Calculated properties

Compound & Space group & Method & Remark & Mean first-shell distance ⟨R⟩ for the Sb site [Å] \\
\hline
In4GaBSb6 & Cm & DFT-r2SCAN & doubtful: the result may have an error that comes from the set-up or the analysis & 2.705 \\
Na6ZnSb2 & C2/m & DFT-PBEsol & - & 2.642 \\
Al$_{2}$B$_{2}$N$_{3}$Sb & Cm & DFT-PBEsol & - & 2.313 \\